DFT results

[transition-state theory on rev-vdW-DF2//r2SCAN+rVV10] Ru(0001), with a full layer of H in fcc hollows, reaction RuCp2 → Ru(C5H5)* + C5H5* (RuCp2 = bis(cyclopentadienyl)ruthenium), 1.01 nm² cell, gas at 10 Pa (remark: this method missed its lab check on sticking probabilities; another reaction may be faster; the saddle covers only part of the step; the saddle may be that of another motion; with estimated vibrations): log10 of the rate constant of the reaction from the adsorbed state in s⁻¹ (250 °C) = -6.8
[rev-vdW-DF2//r2SCAN+rVV10] amorphous HfO2 with 6.7 OH per nm², reaction [C4H9S]* + ZrCl4 → Cl* + [C4H9S]ZrCl3 at a full inhibitor layer of butanethiol (bound by BuSH + OH* → C4H9S* + H2O; 3.3 per nm²), 1.19 nm² cell (remark: not checked against measurements; one patch of a glass that a learned potential made): reaction energy (from the separated reactants to the separated products) = 0.36 eV
[transition-state theory on r2SCAN+rVV10] W (110), bare, reaction WOCl4 → WOCl3* + Cl* at a full inhibitor layer of butanethiol (bound by BuSH → C4H9S* + ½ H2; 6.1 per nm²), less one molecule per cell,, 1.48 nm² supercell, gas pressure 10 Pa (remark: not checked against measurements; a lower path may exist; from a constrained structure, not a true saddle; its electronic state is in doubt; the adsorbed precursor is ionized, so this holds only at about one per cell; the inhibitors move aside, over an unknown barrier; the product can fall back, so it assumes a further step that takes 1 s; the rate leaves out the wait in a deeper state, so may be far too fast; the reference layer relaxed to a lower form; the top may be a constrained point on the way into the layer; with estimated vibrations): log10 of the net rate per site in s⁻¹, ignoring competing reactions (250 °C) = 4.1, log10 of the net rate per site in s⁻¹, ignoring competing reactions (400 °C) = 3.6, log10 of the net rate per site in s⁻¹, ignoring competing reactions (550 °C) = 0.7
[r2SCAN+rVV10] methylated a-SiO2 (SiOCH model) with 2.8 Si-CH3 and 1.4 OH per nm², bis(1-dimethylamino-2-propoxo)nickel adsorbed, supercell area of 1.45 nm² (remark: not checked against measurements; one patch of a glass that a learned potential made; the slab may have a lower form): molecular adsorption energy (negative if bound) = -1.31 eV